Computed values

## SiMe3Cl adsorbed on hydroxylated α-Al2O3(1-102), with 4.1 terminal OH and 4.1 bridging OH per nm², associative (non-dissociative) adsorption at 0.82 nm⁻²
r²SCAN+rVV10 results
remark: at best metastable, as a reacted form is lower in r2SCAN+rVV10
shortest bond from adsorbate Cl to surface Al: 2.65 Å
shortest hydrogen bond (O-H···Cl, from the surface's H to the acceptor): 2.41 Å
largest change in Si-Cl bond length on adsorption: 0.042 Å

## (-111) facet of monoclinic HfO2 hydroxylated to 2.3 terminal and 2.3 bridging OH sites per nm², band of the O-H stretch of OH bonded to Hf (one mode per cell) at the reacting site after the step O-H* + O-Hf(OH)3* → (O)2Hf(OH)2* + H2O (earlier: HfCl4 binds at O-H and loses Cl as HCl, then H2O replaces the grafted group's Cl with OH, releasing HCl (three times)), A_cell = 1.3 nm²
r²SCAN+rVV10 results
remark: such values missed their lab check in r2SCAN+rVV10; the product may have lower forms
harmonic wavenumber: 3925 cm-1
anharmonic wavenumber (Morse estimate): 3740 cm-1
harmonic wavenumber with D in place of H: 2861 cm-1